Relaxed structures from a DFT study of the reaction Al(C2H5)3* → Al(C2H5)2* + C2H5* on Al/Ir-terminated IrAl(110) precovered with 6.8 Cl per nm²

They can include metastable forms and reference structures, such as a clean host or a free molecule. Learned potentials proposed many of the starting structures, and made any amorphous part.

A slab (Al32Cl7Ir32), relaxed in rev-vdW-DF2 with the first 32 atoms held:
71
Lattice="10.4141 0 0 -3.4714 9.8185 0 0 0 27.5" pbc="T T F"
Ir 0.868 1.227 6
Al 3.471 1.227 6
Ir 6.075 1.227 6
Al 8.678 1.227 6
Al 0 3.682 6
Ir 2.603 3.682 6
Al 5.207 3.682 6
Ir 7.81 3.682 6
Ir -0.868 6.136 6
Al 1.736 6.136 6
Ir 4.339 6.136 6
Al 6.943 6.136 6
Al -1.736 8.591 6
Ir 0.868 8.591 6
Al 3.471 8.591 6
Ir 6.075 8.591 6
Al 0 0 8.126
Ir 2.603 0 8.126
Al 5.207 0 8.126
Ir 7.81 0 8.126
Ir -0.868 2.455 8.126
Al 1.736 2.455 8.126
Ir 4.339 2.455 8.126
Al 6.943 2.455 8.126
Al -1.736 4.909 8.126
Ir 0.868 4.909 8.126
Al 3.471 4.909 8.126
Ir 6.075 4.909 8.126
Ir -2.603 7.364 8.126
Al 0 7.364 8.126
Ir 2.603 7.364 8.126
Al 5.207 7.364 8.126
Ir 0.891 1.21 10.2
Al 3.477 1.226 10.242
Ir 6.069 1.235 10.214
Al 8.682 1.228 10.238
Al 0.001 3.678 10.238
Ir 2.587 3.689 10.229
Al 5.197 3.681 10.234
Ir -0.877 6.139 10.215
Al 1.728 6.138 10.246
Ir 4.343 6.133 10.232
Al 6.94 6.146 10.234
Al -1.734 8.586 10.242
Ir 0.866 8.592 10.224
Al 3.467 8.598 10.246
Ir 6.062 8.604 10.229
Ir 7.822 3.674 10.252
Ir 2.522 0.056 12.248
Ir -0.821 2.423 12.239
Ir 4.444 2.368 12.23
Ir 5.984 4.972 12.211
Ir -2.49 7.291 12.229
Ir 2.49 7.444 12.226
Ir 0.958 4.843 12.252
Ir 4.43 9.757 12.254
Al 6.964 2.421 12.485
Al -1.697 4.9 12.487
Al 1.773 2.466 12.57
Al 3.485 4.92 12.626
Al 5.202 7.347 12.63
Al 6.945 9.78 12.563
Al 0.005 7.343 12.732
Al 5.229 0.001 12.752
Cl 7.202 4.109 14.309
Cl 3.385 3.026 14.428
Cl 3.517 6.712 14.426
Cl 6.941 8.051 14.426
Cl 6.889 0.456 14.486
Cl 0.122 5.632 14.479
Cl -0.01 9.219 14.475
